Within r2SCAN meta-GGA, near-interfacial V_O in an amorphous HfO2/InGa3Zn2O8 bilayer, both layers amorphous (0.1 Å into the amorphous HfO2 from interface 2, at a site bonded to 2 Hf + 1 In + 1 Zn, Fermi level at the VBM of amorphous InGa3Zn2O8, against O2 molecules) (remark: one site in one model; the defect moves or rebonds away from this site; not converged with the cell's size; a lower structure may be missing; not checked against measurements) is found to have a formation energy for a defect charge of +2 of -1.09 eV. interstitial H in the SiO2/Si(110) interface region (5.2 Å into the amorphous SiO2 from interface 2, bonded to 1 O at charge +1, bonded to 1 Si at charge -1, Fermi level at the VBM of Si, against H2 molecules) was studied in HSE06 hybrid DFT (remark: one site in one model; a lower state of another sort isn't counted; not checked against measurements), where its formation energy for a defect charge of 0 equals 2.38 eV. N(CH3)2 adsorbed on Al-terminated γ-TiAl(110) was studied in rev-vdW-DF2 (remark: this method missed its lab check), where its ΔEf (vs. CH4(g), NH3(g), H2(g)) equals 0.91 eV. a silicon monovacancy near the interface of HfO2 with the (001) face of silicon (3.1 Å into the Si from interface 1, the upper (001) face of Si against HfO2, at a site bonded to 4 Si, Fermi level at the VBM of Si, against Si) was studied in HISS (remark: one site in one model; not checked against measurements), where its formation energy for a defect charge of -1 equals 5.27 eV and its formation energy for a defect charge of -2 equals 6.61 eV.